Relaxed structures from a DFT study of interstitial Na at the C core of the 90° Shockley partial in SiC (F-43m)

They can include metastable forms and reference structures, such as a clean host or a free molecule. Learned potentials proposed many of the starting structures, and made any amorphous part.

The defect in the dipole's cell (C288NaSi288, charge +1), relaxed in r2SCAN:
577
Lattice="15.0888 -15.1411 0.0158 16.9147 15.1411 -0.0209 0 0 12.3218" pbc="T T T"
C 8.443 -7.879 0.016
C 13.823 -7.88 0.006
Si 15.607 -7.253 0.006
C 15.639 -5.363 0.005
C 20.923 -5.382 0.008
Si 22.694 -4.791 0.024
Si 6.602 -4.694 0.011
Si 17.423 -4.736 0.002
C 22.746 -2.9 0.03
C 6.527 -2.803 0.006
C 17.525 -2.846 0
Si 2.883 -2.196 0.009
Si 14.026 -2.197 0.002
C 2.627 -0.308 0.03
C 14.288 -0.314 0.003
Si 0.829 0.323 -0.002
Si 6.055 0.361 0.016
C 16.275 2.211 -0.001
Si 18.075 2.844 -0.006
Si 23.537 2.776 0.049
Si 12.823 2.898 0.001
C 18.153 4.734 0.001
C 23.547 4.691 0.024
C 12.868 4.765 0.006
Si 25.353 5.337 0.001
Si 14.63 5.376 0.003
Si 19.948 5.356 0.004
C 9.34 7.242 -0.002
C 14.638 7.255 0.006
C 19.967 7.253 0.002
Si 11.104 7.848 0.02
Si 16.403 7.887 -0.001
Si 21.756 7.89 0.006
C 11.082 9.716 0.049
C 16.367 9.775 -0.006
C 21.732 9.79 -0.004
Si 12.837 10.335 -0.006
Si 18.133 10.408 -0.009
C 18.037 12.298 -0.017
Si 10.913 0.502 0.139
Si 24.515 -2.319 0.175
C 25.06 -0.479 0.59
C 26.705 -0.494 1.22
Si 8.814 0.505 1.167
C 9.409 -2.732 1.448
C 13.063 -12.928 1.543
Si 14.828 -12.289 1.548
C 14.742 -10.402 1.548
C 20.032 -10.369 1.531
Si 11.136 -9.796 1.549
Si 16.51 -9.77 1.547
C 11.13 -7.883 1.546
C 16.489 -7.885 1.545
C 21.774 -7.885 1.539
Si 18.257 -7.255 1.544
Si 12.93 -7.25 1.547
C 12.963 -5.351 1.547
C 18.281 -5.373 1.544
C 7.55 -5.297 1.547
Si 20.051 -4.763 1.545
Si 9.367 -4.659 1.508
Si 14.766 -4.729 1.546
C 20.123 -2.874 1.538
C 14.87 -2.836 1.548
Si 27.012 -2.373 1.497
Si 21.885 -2.284 1.543
Si 11.335 -2.15 1.527
Si 16.683 -2.205 1.539
C 22.122 -0.389 1.483
C 16.925 -0.319 1.526
Si 18.744 0.311 1.497
Si 30.213 0.322 1.495
C 3.264 2.228 1.533
C 13.647 2.22 1.542
C 18.957 2.198 1.528
C 8.45 2.319 1.466
Si 26.285 2.732 1.54
Si 15.423 2.85 1.541
Si 20.788 2.806 1.532
Si 4.986 2.902 1.516
Si 10.201 2.946 1.525
C 15.495 4.737 1.543
C 20.846 4.709 1.543
C 26.247 4.665 1.537
C 10.221 4.796 1.539
Si 6.698 5.398 1.508
Si 11.99 5.379 1.545
Si 17.274 5.368 1.541
C 17.291 7.259 1.541
C 22.667 7.253 1.549
Si 13.75 7.87 1.547
Si 19.072 7.891 1.54
C 13.717 9.75 1.546
C 19.043 9.787 1.535
Si 15.469 10.394 1.534
Si 20.824 10.431 1.534
C 15.378 12.283 1.52
Si 17.122 12.931 1.52
C 16.909 14.822 1.513
Si 23.544 -7.3 1.551
Si 7.545 -7.229 1.558
C 23.535 -5.447 1.564
Si 25.289 -4.844 1.627
C 3.829 -2.813 1.554
Si 5.614 -2.144 1.568
C 5.342 -0.257 1.613
C 11.754 -0.299 1.589
Si 3.49 0.343 1.563
Si 13.496 0.329 1.559
C 24.371 2.129 1.647
Si 22.651 5.333 1.566
C 11.99 7.244 1.557
C 25.248 -2.988 1.739
Si 23.815 0.3 1.784
Na 25.601 -0.889 2.886
C 9.092 -0.277 2.893
Si 8.601 -2.103 3.021
C 29.361 -0.327 3.023
Si 21.305 0.268 3.029
Si 27.601 0.353 3.004
Si 7.58 2.946 3.015
C 7.581 4.801 3.043
C 15.72 -12.926 3.089
Si 17.471 -12.287 3.092
C 12.061 -10.404 3.088
C 17.395 -10.405 3.087
Si 13.845 -9.771 3.087
Si 19.149 -9.767 3.081
C 8.442 -7.885 3.095
C 13.825 -7.881 3.086
C 19.123 -7.898 3.084
Si 15.607 -7.254 3.086
Si 20.882 -7.293 3.082
Si 10.236 -7.228 3.083
C 15.639 -5.366 3.085
C 20.873 -5.442 3.088
C 10.255 -5.302 3.071
Si 22.629 -4.896 3.096
Si 12.078 -4.702 3.087
Si 17.421 -4.738 3.084
Si 6.653 -4.636 3.093
C 22.556 -3.073 3.102
C 17.519 -2.851 3.081
C 27.855 -2.89 3.093
C 12.16 -2.805 3.096
C 6.648 -2.67 3.091
Si 2.874 -2.198 3.088
Si 14.017 -2.191 3.091
Si 19.3 -2.228 3.079
C 2.633 -0.307 3.087
C 14.291 -0.308 3.112
C 19.524 -0.339 3.057
Si 0.839 0.325 3.07
Si 10.863 0.347 3.091
Si 16.096 0.323 3.087
C 11.015 2.238 3.06
C 16.283 2.211 3.079
C 21.654 2.152 3.097
C 27.276 2.199 3.066
C 5.825 2.351 3.068
Si 18.082 2.841 3.074
Si 12.789 2.854 3.077
Si 29.066 2.854 3.06
C 12.847 4.736 3.084
C 18.158 4.735 3.078
C 23.545 4.683 3.129
Si 25.353 5.33 3.086
Si 9.344 5.397 3.074
Si 14.619 5.362 3.082
Si 19.954 5.359 3.082
C 14.63 7.245 3.085
C 9.339 7.253 3.084
C 19.977 7.264 3.079
Si 11.109 7.843 3.103
Si 16.398 7.882 3.08
Si 21.771 7.907 3.084
C 11.094 9.701 3.131
C 16.363 9.771 3.075
C 21.763 9.829 3.075
Si 12.832 10.355 3.093
Si 18.129 10.406 3.073
C 18.031 12.296 3.063
Si 14.488 12.915 3.056
Si 6.019 0.501 3.215
Si 23.523 2.766 3.188
Si 24.204 -2.524 3.333
C 23.736 -0.548 3.829
Si 8.109 0.51 4.251
C 22.251 -0.512 4.426
C 13.051 -12.93 4.626
Si 14.823 -12.293 4.63
C 14.739 -10.406 4.629
C 20.031 -10.365 4.631
Si 11.154 -9.772 4.631
Si 16.508 -9.773 4.628
C 11.139 -7.869 4.623
C 16.485 -7.888 4.627
C 21.776 -7.883 4.622
Si 18.253 -7.26 4.624
Si 23.546 -7.292 4.64
Si 7.543 -7.23 4.636
Si 12.935 -7.245 4.626
C 12.968 -5.351 4.622
C 18.273 -5.382 4.627
C 23.542 -5.432 4.646
C 7.549 -5.301 4.632
Si 20.04 -4.779 4.628
Si 9.364 -4.662 4.623
Si 14.769 -4.729 4.625
C 20.092 -2.904 4.632
C 3.811 -2.832 4.623
C 14.877 -2.841 4.625
C 9.401 -2.735 4.619
Si 21.841 -2.337 4.639
Si 16.684 -2.206 4.624
Si 5.579 -2.145 4.628
C 16.929 -0.321 4.623
C 26.783 -0.344 4.567
Si 3.427 0.335 4.647
Si 13.431 0.34 4.648
Si 18.725 0.314 4.607
Si 30.202 0.32 4.591
C 3.258 2.228 4.622
C 13.635 2.222 4.621
C 18.945 2.203 4.618
C 8.44 2.321 4.55
Si 15.42 2.846 4.618
Si 20.768 2.821 4.623
Si 26.349 2.818 4.645
Si 4.982 2.908 4.62
Si 10.195 2.901 4.599
C 15.493 4.735 4.621
C 20.838 4.719 4.627
C 26.282 4.715 4.622
C 10.217 4.768 4.61
Si 22.644 5.345 4.649
Si 6.7 5.396 4.595
Si 11.985 5.369 4.627
Si 17.274 5.365 4.619
C 11.988 7.237 4.639
C 17.29 7.255 4.619
C 22.664 7.26 4.63
Si 13.75 7.865 4.627
Si 19.071 7.886 4.619
C 13.719 9.744 4.627
C 19.039 9.78 4.612
Si 15.469 10.394 4.616
Si 20.818 10.422 4.613
C 15.378 12.287 4.603
Si 17.124 12.931 4.603
C 16.915 14.825 4.591
Si 25.308 -4.847 4.694
Si 26.99 -2.287 4.658
Si 11.292 -2.153 4.652
C 5.169 -0.283 4.682
C 11.572 -0.269 4.695
C 24.556 2.15 4.744
C 25.281 -2.982 4.751
Si 24.954 0.288 5.028
C 7.829 -0.284 5.96
Si 8.321 -2.137 6.093
C 19.614 -0.34 6.11
C 29.38 -0.336 6.129
Si 21.479 0.259 6.062
Si 27.593 0.28 6.105
C 21.684 2.157 6.139
C 5.877 2.256 6.145
Si 7.59 2.933 6.103
C 7.58 4.789 6.129
Si 9.345 5.384 6.149
C 18.037 12.297 6.146
Si 14.486 12.909 6.147
C 15.717 -12.925 6.172
Si 17.466 -12.284 6.173
C 12.057 -10.409 6.171
C 17.398 -10.397 6.169
Si 13.841 -9.773 6.171
Si 19.15 -9.744 6.164
C 8.442 -7.879 6.177
C 13.822 -7.881 6.168
C 19.136 -7.87 6.164
Si 15.606 -7.254 6.168
Si 20.904 -7.258 6.163
Si 10.24 -7.236 6.165
C 15.638 -5.364 6.168
C 20.923 -5.383 6.168
C 10.27 -5.327 6.151
Si 22.694 -4.791 6.187
Si 6.602 -4.694 6.171
Si 12.087 -4.713 6.163
Si 17.422 -4.736 6.168
C 22.745 -2.9 6.185
C 27.856 -2.922 6.177
C 6.527 -2.803 6.166
C 12.19 -2.823 6.162
C 17.52 -2.847 6.168
Si 2.883 -2.196 6.172
Si 14.026 -2.197 6.165
Si 19.309 -2.224 6.165
C 2.628 -0.308 6.195
C 14.288 -0.314 6.165
Si 0.831 0.324 6.17
Si 16.084 0.323 6.154
Si 6.056 0.361 6.177
C 16.275 2.211 6.159
C 27.276 2.167 6.172
C 11.071 2.347 6.154
Si 18.075 2.843 6.156
Si 23.534 2.767 6.232
Si 29.055 2.84 6.158
Si 12.823 2.898 6.161
C 18.153 4.733 6.161
C 23.547 4.687 6.19
C 12.868 4.765 6.167
Si 25.351 5.338 6.166
Si 14.63 5.377 6.163
Si 19.948 5.356 6.165
C 9.341 7.241 6.16
C 14.638 7.255 6.166
C 19.967 7.253 6.162
Si 11.106 7.845 6.184
Si 16.403 7.887 6.16
Si 21.756 7.89 6.167
C 11.086 9.71 6.216
C 16.367 9.774 6.156
C 21.732 9.79 6.156
Si 12.834 10.345 6.17
Si 18.133 10.408 6.153
Si 24.517 -2.322 6.344
Si 10.912 0.502 6.299
C 25.071 -0.496 6.794
Si 8.814 0.505 7.327
C 26.603 -0.492 7.481
C 9.409 -2.731 7.609
C 8.45 2.319 7.628
C 13.06 -12.933 7.707
Si 14.823 -12.292 7.711
C 14.741 -10.404 7.709
C 20.033 -10.367 7.692
Si 11.133 -9.798 7.713
Si 16.51 -9.77 7.709
C 11.129 -7.884 7.708
C 16.491 -7.884 7.707
C 21.776 -7.882 7.7
Si 12.929 -7.251 7.709
Si 18.261 -7.251 7.706
Si 23.546 -7.295 7.713
Si 7.544 -7.227 7.719
C 12.962 -5.351 7.709
C 18.288 -5.369 7.706
C 23.542 -5.444 7.722
C 7.55 -5.296 7.707
Si 20.061 -4.756 7.709
Si 9.366 -4.659 7.669
Si 14.766 -4.729 7.709
C 20.142 -2.87 7.704
C 3.83 -2.813 7.715
C 14.87 -2.836 7.711
Si 21.914 -2.273 7.721
Si 26.969 -2.33 7.721
Si 11.334 -2.15 7.688
Si 16.682 -2.204 7.705
Si 5.615 -2.144 7.729
C 22.167 -0.382 7.652
C 16.926 -0.318 7.69
Si 3.493 0.344 7.725
Si 13.495 0.329 7.72
Si 18.745 0.312 7.664
Si 30.192 0.315 7.676
C 3.266 2.229 7.694
C 13.646 2.22 7.702
C 18.956 2.2 7.691
Si 26.272 2.738 7.715
Si 15.423 2.85 7.702
Si 20.788 2.808 7.696
Si 4.988 2.904 7.678
Si 10.201 2.946 7.686
C 15.495 4.736 7.703
C 20.845 4.711 7.704
C 26.244 4.672 7.7
C 10.221 4.796 7.701
Si 22.651 5.335 7.728
Si 6.699 5.401 7.669
Si 11.99 5.378 7.707
Si 17.274 5.368 7.701
C 11.991 7.242 7.72
C 17.292 7.259 7.701
C 22.667 7.255 7.709
Si 13.751 7.868 7.709
Si 19.072 7.891 7.7
C 13.719 9.747 7.71
C 19.044 9.786 7.695
Si 15.469 10.393 7.697
Si 20.824 10.431 7.695
C 15.379 12.28 7.684
Si 17.12 12.93 7.684
C 16.9 14.822 7.68
Si 25.291 -4.84 7.791
C 5.344 -0.257 7.774
C 11.754 -0.299 7.75
C 24.382 2.111 7.817
C 25.263 -2.992 7.883
Si 23.911 0.238 8.042
C 9.092 -0.277 9.054
Si 27.414 0.271 9.111
C 15.722 -12.925 9.249
C 12.053 -10.419 9.249
C 17.398 -10.401 9.248
Si 13.838 -9.779 9.248
Si 19.153 -9.76 9.242
C 13.823 -7.885 9.247
C 19.132 -7.888 9.244
Si 15.607 -7.255 9.246
Si 20.895 -7.275 9.242
Si 10.236 -7.227 9.244
C 15.642 -5.365 9.246
C 20.902 -5.416 9.248
C 10.255 -5.301 9.232
Si 12.077 -4.702 9.248
Si 17.426 -4.736 9.245
C 17.528 -2.848 9.243
Si 2.875 -2.198 9.248
Si 19.316 -2.224 9.24
Si 8.601 -2.103 9.182
C 2.634 -0.307 9.247
C 19.539 -0.335 9.218
C 29.29 -0.335 9.169
Si 0.839 0.324 9.229
Si 16.094 0.325 9.248
Si 21.331 0.27 9.18
C 11.015 2.238 9.221
C 16.282 2.212 9.24
C 27.249 2.168 9.221
C 5.826 2.352 9.229
Si 18.081 2.843 9.234
Si 29.04 2.825 9.219
Si 7.581 2.947 9.176
Si 12.789 2.854 9.238
C 12.847 4.735 9.246
C 18.158 4.736 9.239
C 7.582 4.802 9.204
Si 25.351 5.336 9.246
Si 9.344 5.399 9.236
Si 14.619 5.36 9.243
Si 19.954 5.36 9.243
C 14.632 7.241 9.245
C 9.339 7.254 9.245
C 19.977 7.265 9.24
Si 16.399 7.88 9.241
Si 21.771 7.908 9.245
C 16.365 9.768 9.236
C 21.764 9.83 9.235
Si 18.13 10.405 9.233
C 18.033 12.294 9.223
Si 14.474 12.916 9.214
Si 17.472 -12.285 9.253
C 8.441 -7.88 9.256
Si 22.666 -4.847 9.256
Si 6.653 -4.636 9.254
C 22.673 -3.019 9.254
C 27.855 -2.906 9.258
C 12.159 -2.804 9.258
C 6.648 -2.669 9.252
Si 14.015 -2.19 9.253
C 14.289 -0.307 9.274
Si 10.863 0.347 9.252
C 21.656 2.158 9.257
Si 23.529 2.766 9.344
C 23.545 4.686 9.288
Si 11.108 7.845 9.265
C 11.092 9.701 9.294
Si 12.831 10.353 9.254
Si 24.351 -2.345 9.435
Si 6.02 0.502 9.376
C 23.837 -0.51 9.897
Si 8.11 0.511 10.412
C 22.295 -0.502 10.568
C 26.738 -0.378 10.682
Si 30.18 0.312 10.721
C 8.44 2.321 10.711
C 16.906 14.824 10.74
C 13.047 -12.936 10.779
Si 14.818 -12.296 10.786
C 14.738 -10.407 10.789
C 20.032 -10.363 10.792
Si 11.153 -9.774 10.788
Si 16.508 -9.773 10.788
C 11.14 -7.87 10.783
C 16.488 -7.887 10.787
C 21.778 -7.88 10.783
Si 18.258 -7.256 10.784
Si 23.546 -7.285 10.8
Si 7.543 -7.228 10.797
Si 12.935 -7.245 10.785
C 12.969 -5.351 10.783
C 18.283 -5.376 10.786
C 23.544 -5.427 10.809
C 7.549 -5.3 10.793
Si 20.055 -4.769 10.785
Si 25.3 -4.826 10.847
Si 9.363 -4.661 10.784
Si 14.77 -4.729 10.785
C 20.128 -2.894 10.784
C 3.812 -2.832 10.783
C 14.878 -2.84 10.785
C 9.401 -2.734 10.78
Si 21.896 -2.329 10.774
Si 26.962 -2.272 10.777
Si 11.291 -2.153 10.812
Si 16.687 -2.204 10.781
Si 5.58 -2.145 10.789
C 5.17 -0.283 10.842
C 16.929 -0.319 10.781
Si 3.428 0.335 10.806
Si 13.431 0.34 10.809
Si 18.727 0.316 10.76
C 3.259 2.229 10.782
C 13.635 2.222 10.783
C 18.944 2.205 10.777
Si 15.42 2.847 10.779
Si 20.768 2.823 10.779
Si 26.344 2.819 10.79
Si 4.983 2.91 10.781
Si 10.195 2.901 10.76
C 15.493 4.734 10.783
C 20.838 4.722 10.787
C 26.281 4.718 10.78
C 10.217 4.768 10.771
Si 22.644 5.349 10.806
Si 6.7 5.399 10.755
Si 11.984 5.369 10.788
Si 17.274 5.365 10.78
C 11.988 7.236 10.8
C 17.29 7.255 10.781
C 22.663 7.262 10.79
Si 13.751 7.859 10.785
Si 19.071 7.886 10.78
C 13.723 9.733 10.782
C 19.04 9.78 10.774
Si 15.47 10.392 10.773
Si 20.818 10.422 10.774
C 15.38 12.284 10.756
Si 17.122 12.931 10.759
C 25.278 -2.969 10.909
C 11.572 -0.268 10.856
C 24.561 2.15 10.898
Si 24.994 0.271 11.1
C 7.829 -0.284 12.122
Si 21.478 0.262 12.195
Si 27.613 0.285 12.178
C 15.716 -12.926 12.329
Si 17.466 -12.284 12.332
C 12.059 -10.408 12.33
C 17.398 -10.397 12.329
Si 13.842 -9.773 12.33
Si 19.15 -9.744 12.324
C 19.136 -7.87 12.325
Si 20.904 -7.258 12.324
Si 10.241 -7.236 12.324
C 10.27 -5.326 12.311
Si 12.087 -4.713 12.323
C 27.867 -2.939 12.295
C 12.19 -2.823 12.322
Si 19.316 -2.223 12.31
Si 8.32 -2.137 12.254
C 19.614 -0.339 12.26
C 29.391 -0.337 12.275
Si 16.084 0.323 12.313
C 21.685 2.158 12.297
C 27.281 2.167 12.312
C 5.877 2.256 12.305
C 11.072 2.347 12.315
Si 29.057 2.842 12.309
Si 7.59 2.933 12.263
C 7.58 4.789 12.289
Si 9.345 5.385 12.309
Si 14.491 12.907 12.293
